Q: What does a collision-limit estimate on r2SCAN-D4//PBE0-D3(BJ) give for the gas-phase reaction ZnMe(SiMe3) → ZnMe + SiMe3 (remark: not checked against measurements)?
A: The log10(k∞,max/s⁻¹) at 200 °C is -10.9, the log10(k∞,max/s⁻¹) at 300 °C is -5.8 and the log10(k∞,max/s⁻¹) at 400 °C is -2.2.

Q: What does a collision-limit estimate on PBE0-D3(BJ) give for the gas-phase reaction SbMe3 → SbMe2 + Me (remark: not checked against measurements)?
A: The log10(k∞,max/s⁻¹) at 200 °C is -8.5, the log10(k∞,max/s⁻¹) at 300 °C is -3.8 and the log10(k∞,max/s⁻¹) at 400 °C is -0.6.

Q: What does a collision-limit estimate on PBE0-D3(BJ) give for the gas-phase reaction [Zn(NiPr2)2]2 → 2 Zn(NiPr2)2 (remark: not checked against measurements; at the collision or kT/h limit)?
A: The log10(k∞,max/s⁻¹) at 200 °C is 13.0.

Q: What does a collision-limit estimate on ωB97M(2)//PBE0-D3(BJ) give for the gas-phase reaction SeHMe → SeH + Me (remark: not checked against measurements)?
A: The log10(k∞,max/s⁻¹) at 200 °C is -12.8, the log10(k∞,max/s⁻¹) at 300 °C is -7.6 and the log10(k∞,max/s⁻¹) at 400 °C is -3.9.

Q: What does a collision-limit estimate on CCSD(T)//PBE0-D3(BJ) give for the gas-phase reaction Ti(tBu)Cl3 → TiCl3 + tBu (remark: not checked against measurements)?
A: The log10(k∞,max/s⁻¹) at 200 °C is -3.6, the log10(k∞,max/s⁻¹) at 300 °C is 0.4 and the log10(k∞,max/s⁻¹) at 400 °C is 3.2.

Task: estimate the a collision-limit estimate on r2SCAN-D4//PBE0-D3(BJ) result for the gas-phase reaction InMe2(dmp) → InMe(dmp) + Me (dmp: 3-dimethylaminopropyl) (remark: not checked against measurements).
Answer: log10(k∞,max/s⁻¹) at 200 °C -9.1, log10(k∞,max/s⁻¹) at 300 °C -4.3 and log10(k∞,max/s⁻¹) at 400 °C -1.0

Task: estimate the a collision-limit estimate on r2SCAN-D4//PBE0-D3(BJ) result for the gas-phase reaction SnF4(AsH3) → SnF4 + AsH3 (remark: not checked against measurements).
Answer: log10(k∞,max/s⁻¹) at 200 °C 11.6, log10(k∞,max/s⁻¹) at 300 °C 12.5 and log10(k∞,max/s⁻¹) at 400 °C 13.1

Task: estimate the a collision-limit estimate on r2SCAN-D4//PBE0-D3(BJ) result for the gas-phase reaction IrF2 → IrF + F (remark: not checked against measurements; spin-orbit coupling is treated only roughly).
Answer: log10(k∞,max/s⁻¹) at 200 °C -38.9, log10(k∞,max/s⁻¹) at 300 °C -29.2 and log10(k∞,max/s⁻¹) at 400 °C -22.4

Q: What does a collision-limit estimate on ωB97M(2)//PBE0-D3(BJ) give for the gas-phase reaction MoCl4(NH2) → MoCl4 + NH2 (remark: not checked against measurements)?
A: The log10(k∞,max/s⁻¹) at 200 °C is -6.5, the log10(k∞,max/s⁻¹) at 300 °C is -2.3 and the log10(k∞,max/s⁻¹) at 400 °C is 0.7.

Q: What does a collision-limit estimate on CCSD(T)//PBE0-D3(BJ) give for the gas-phase reaction WF5(OH) → WF4(OH) + F (remark: not checked against measurements)?
A: The log10(k∞,max/s⁻¹) at 200 °C is -33.7, the log10(k∞,max/s⁻¹) at 300 °C is -24.9 and the log10(k∞,max/s⁻¹) at 400 °C is -18.6.

Task: estimate the a collision-limit estimate on ωB97M-V//PBE0-D3(BJ) result for the gas-phase reaction Al(NCO)3 → Al(NCO)2 + NCO (remark: not checked against measurements).
Answer: log10(k∞,max/s⁻¹) at 200 °C -38.7, log10(k∞,max/s⁻¹) at 300 °C -28.6 and log10(k∞,max/s⁻¹) at 400 °C -21.5

Task: estimate the a collision-limit estimate on CCSD(T)//PBE0-D3(BJ) result for the gas-phase reaction [Ta(OH)5]2 → 2 Ta(OH)5 (remark: not checked against measurements).
Answer: log10(k∞,max/s⁻¹) at 200 °C 4.2, log10(k∞,max/s⁻¹) at 300 °C 7.2 and log10(k∞,max/s⁻¹) at 400 °C 9.3